Cu10Sn3 (P63/m) by PBEsol → K_0 133 GPa
GdAg2 (I4/mmm, #139) by r2SCAN → K_0 79 GPa
Zn2GeSe4 (I-42m, #121) by r2SCAN → K_0 41 GPa
Zr2B (I4/m, #87) by r2SCAN → K_0 132 GPa
CsRu2S2 (I4/mmm, #139) by r2SCAN → K_0 69 GPa
Ba3Co10O17 (R-3m, #166) by r2SCAN+rVV10 → K_0 130 GPa
BiInS3 (P2_1/m, #11) by r2SCAN+rVV10 → K_0 41 GPa
CuAu2 (I4/mmm, #139) by r2SCAN → K_0 154 GPa
LiFeSi4O10 (P2/c) by r2SCAN+U → K_0 46 GPa
NbRhSi (Pnma, #62) by r2SCAN → K_0 239 GPa
La2RhAl4Ge2 (I4/mmm, #139) by r2SCAN → K_0 82 GPa
Gd3Cu3Sb4 (I-43d) by r2SCAN → K_0 80 GPa
Ce5Zr3O16 (C222, #21) by r2SCAN → K_0 165 GPa
Fe2Co5Ni5 (Pmm2) by r2SCAN → K_0 211 GPa
Sc2GaTe (P6_3/mmc, #194) by r2SCAN → K_0 70 GPa
Nb4WSe10 (R3m, #160) by r2SCAN+rVV10 → K_0 46 GPa
Li3Rh2Zn4 (P-3m1) by r2SCAN → K_0 90 GPa
Sc7PI12 (R-3) by r2SCAN+rVV10 → K_0 26 GPa
V9Zn (Cmmm) by r2SCAN → K_0 154 GPa
Pd3Se (Cmcm, #63) by r2SCAN → K_0 112 GPa
NaInS2 (R-3m) by r2SCAN+rVV10 → K_0 56 GPa
BTON (P4/mmm, #123) by r2SCAN → K_0 204 GPa
Cd4Te3S (Pmm2, #25) by r2SCAN+rVV10 → K_0 46 GPa
Ba3SnS4 (Pm-3m, #221) by r2SCAN → K_0 47 GPa
Ca2Pd4Ga3 (Cmce, #64) by r2SCAN → K_0 101 GPa
AuTi5N4 (R-3m, #166) by r2SCAN → K_0 239 GPa
LiRh2Zn3 (Cmmm, #65) by r2SCAN+rVV10 → K_0 136 GPa
CuAu-type silver indium disulfide by r2SCAN+rVV10 → K_0 63 GPa [expt.: AgInS2 (chalcopyrite, I-42d): bulk modulus 54.1 GPa]
Y4Ag3Ga (R-3m) by r2SCAN → K_0 72 GPa
Pd2Ag (I4/mmm, #139) by r2SCAN → K_0 154 GPa
CaSn2F6 (P-1, #2) by r2SCAN+rVV10 → K_0 28 GPa
Ba3O2Br (P-3m1, #164) by r2SCAN → K_0 52 GPa